{"formula": "gas-phase PH₃ activation by Rh(CH₂CHCH₂)(CO)₂ through oxidative addition to yield RhH(CH₂CHCH₂)(PH₂)(CO)₂", "xc": "ωB97X-D3(BJ)", "entropy of activation at 298 K and 1 bar from the separated reactants, singlet pathway [J/(mol K)]": -150.4, "ZPE(TS) − ZPE(reactants), singlet path, reactants at infinite separation [kJ/mol]": 4.4}
{"formula": "vapor-phase conversion of NbI₅ and Al(C₂H₅)₃ into Nb(C₂H₅)I₄ and Al(C₂H₅)₂I by exchange of ligands", "xc": "ωB97X-D3(BJ)", "S(TS) − ΣS(isolated starting reactants) at 298 K and 1 bar for step 1 of 2 on the singlet path [J/(mol K)]": -205.7, "zero-point part of the activation enthalpy with respect to the separated reactants in step 1 of the 2-step singlet mechanism [kJ/mol]": 4.3}
{"formula": "the gas-phase protolysis IrCl3 + N2H4 → Ir(NH2NH)Cl2 + HCl", "xc": "ωB97X-D3(BJ)", "transition-state entropy at 298 K and 1 bar relative to the separated reactants, triplet path, step 2 of 2 [J/(mol K)]": -176.0, "zero-point energy correction to the transition-state enthalpy of step 2 of 2 relative to separated reactants, triplet pathway [kJ/mol]": -2.8}
{"formula": "gas-phase reaction Ru(cyclo[CHCHCHCHN])(EtCp) + Si(OH)3(Si(OH)3) → Ru(cyclo[CHCHCHCHN])(Si(OH)3) + Si(OH)3(cyclo[C(CH2CH3)CHCHCHCH])", "case": "second reactant: a molecular model of an oxygen vacancy, which is an Si-Si bond; surface modeled: silica", "xc": "ωB97X-D3(BJ)", "S(TS) − ΣS(isolated starting reactants) at 298 K and 1 bar for step 2 of 2 on the singlet path [J/(mol K)]": -231.3, "zero-point part of the activation enthalpy with respect to the separated reactants in step 2 of the 2-step singlet mechanism [kJ/mol]": 5.3}
{"formula": "gas-phase reaction Ru(C2H5)Cp(CO)2 + Si(O)(OSiH3)2 → Ru(OSi(OSiH3)2(CH2CH3))Cp(CO)2", "case": "second reactant: a molecular model of a silanone, which is an Si=O; surface modeled: silica", "xc": "ωB97X-D3(BJ)", "S(TS) − ΣS(isolated starting reactants) at 298 K and 1 bar for step 1 of 2 on the singlet path [J/(mol K)]": -214.4, "zero-point part of the activation enthalpy with respect to the separated reactants in step 1 of the 2-step singlet mechanism [kJ/mol]": 2.9}
{"formula": "gas-phase addition Ta((CH₃)₃CN)(N(CH₃)₂)3 + BCl₃ → Ta(BCl₂NC(CH₃)₃)(N(CH₃)₂)3Cl", "xc": "ωB97X-D3(BJ)", "S(TS) − ΣS(isolated starting reactants) at 298 K and 1 bar for step 1 of 2 on the singlet path [J/(mol K)]": -183.8, "zero-point part of the activation enthalpy with respect to the separated reactants in step 1 of the 2-step singlet mechanism [kJ/mol]": 3.4}
{"formula": "the gas-phase reaction MoH2Cp2 + Si(CH3)(OSiH3)3 → MoH2(CH3)Cp + Si(OSiH3)3(cyclo[CHCHCHCHCH])", "case": "second reactant: a molecular model of a methyl; surface modeled: a low-k organosilicate", "xc": "ωB97X-D3(BJ)", "S(TS) − ΣS(isolated starting reactants) at 298 K and 1 bar for step 1 of 2 on the singlet path [J/(mol K)]": -208.7, "zero-point part of the activation enthalpy with respect to the separated reactants in step 1 of the 2-step singlet mechanism [kJ/mol]": 5.9}
{"formula": "vapor-phase conversion of TaI₅ and TiCl₄ into TaClI₄ and TiCl₃I by exchange of ligands", "xc": "ωB97X-D3(BJ)", "S(TS) − ΣS(isolated starting reactants) at 298 K and 1 bar for step 1 of 2 on the singlet path [J/(mol K)]": -164.9, "zero-point part of the activation enthalpy with respect to the separated reactants in step 1 of the 2-step singlet mechanism [kJ/mol]": 1.1}
{"formula": "gas-phase silylation Ir(acac)(cod) + SiHCl₃ → Ir(SiCl₃)(cod) + Hacac", "case": "Hacac: acetylacetone (enol), acac: acetylacetonate, cod: 1,5-cyclooctadiene", "xc": "ωB97X-D3(BJ)", "S(TS) − ΣS(isolated starting reactants) at 298 K and 1 bar for step 1 of 2 on the singlet path [J/(mol K)]": -187.3, "zero-point part of the activation enthalpy with respect to the separated reactants in step 1 of the 2-step singlet mechanism [kJ/mol]": 2.8}
{"formula": "vapor-phase conversion of WH(O)₂Cl and AlH₃ into WH₂(O)₂ and AlH₂Cl by exchange of ligands", "xc": "ωB97X-D3(BJ)", "S(TS) − ΣS(isolated starting reactants) at 298 K and 1 bar for step 2 of 2 on the singlet path [J/(mol K)]": -150.5, "zero-point part of the activation enthalpy with respect to the separated reactants in step 2 of the 2-step singlet mechanism [kJ/mol]": 12.8}
{"formula": "gas-phase protolysis Co(EtCp)2 + HCl → Co(EtCp)Cl + EtCpH", "case": "EtCpH: 1-ethylcyclopentadiene", "xc": "ωB97X-D3(BJ)", "transition-state entropy at 298 K and 1 bar (relative to the separated reactants, doublet path, step 2 of 2) [J/(mol K)]": -153.8, "zero-point contribution to the transition-state enthalpy (relative to the separated reactants, doublet path, step 2 of 2) [kJ/mol]": 15.9}